Calculated properties

At the r²SCAN+rVV10 level, anatase TiO2 with 2 Nd for Ti and 1 O vacancy in 16 formula units (lowest arrangement found, stress-free, space group P1) (remark: not checked against measurements; the anatase cell is partly reconstructed; functionals give different space groups; 4f levels left out) shows a share of O in the conduction band edge of 0.05.
According to r²SCAN-D4/SMD//B3LYP-D4, the aqueous oxidation of the Ge-H bond of Ge(GeH3)3-H (a cluster model of germanium) by H2SO5 (3 further explicit waters, etchant at 1 mol/L, its parts already together, one-step oxidation) (remark: this method missed its lab check) has a Gibbs energy of the reactant complex relative to the separated reactants (25 °C) of 30.6 kJ/mol, a Gibbs energy of the transition state relative to the separated reactants (Ge-O forms, H-O forms, Ge-H breaks and O-O breaks, 25 °C) of 55.2 kJ/mol and a Gibbs energy of the product complex relative to the separated reactants (25 °C) of -357.0 kJ/mol.
At the binary-encounter-Bethe (BEB) theory on G0W0 levels//ωB97X-D3(BJ) level, gaseous AuMe(C2H4) (name: (ethylene)(methyl)gold) (remark: not checked against measurements) shows an electron-impact ionization rate coefficient (Maxwellian electrons, kT = 2 eV) of 5.9e-16 m³/s, an electron-impact ionization rate coefficient (Maxwellian electrons, kT = 3 eV) of 4.3e-15 m³/s, an electron-impact ionization rate coefficient (Maxwellian electrons, kT = 5 eV) of 2.5e-14 m³/s and an electron-impact ionization rate coefficient (Maxwellian electrons, kT = 10 eV) of 1.2e-13 m³/s.
At the rev-vdW-DF2 level, Al(CH2CHCH2)(CH3)2 adsorbate on Ni2Al3(10-11), Al-terminated (remark: this method missed its lab check on binding energies) shows a harmonic free energy of adsorption at 10 Pa (200 °C) of -0.81 eV, a harmonic free energy of adsorption at 10 Pa (300 °C) of -0.51 eV and a harmonic free energy of adsorption at 10 Pa (400 °C) of -0.21 eV.
According to PBEsol on r²SCAN geometries, migration of the Be interstitial in hexagonal hafnium metal (Hf) (P63/mmc, hexagonal) (remark: the same calculation in r2SCAN missed its lab check) has an energy of the highest saddle above the substitutional guest of 1.82 eV.
At the ωB97M-V with measured sublimation enthalpies and rev-vdW-DF2's formation energy of the solid level, the reaction 7 Al(CH3CH(CH2)CH3)3(g) + RuF5(g) → RuAl2(s) + 5 Al(CH3CH(CH2)CH3)2F(g) + 11 CH3C(CH2)CH3(g) + 11/2 H2(g) (remark: this method missed its lab check) shows a reaction enthalpy at 298 K of -7.39 eV.
At the LAK on r²SCAN geometries level, an O atom (bonded to 3 In and 1 Ga at 2.01 to 2.19 Å) in amorphous oxide with a metal composition of In:Ga:Zn = 3:1:1 (defect-free quenched configuration #5) (remark: such values missed their lab check; a learned potential made the glass) shows a quadrupole coupling C_Q of ¹⁷O of -1.05 MHz.
At the rev-vdW-DF2 level, the reaction Zr(MeCp)2* → Zr(cyclo[C(CH2)CHCHCHCH])(MeCp)* + H* on Al-terminated D023-ZrAl3(110) (remark: this method puts whole depositions too far uphill) shows a reaction energy (each species adsorbed separately) of 0.45 eV.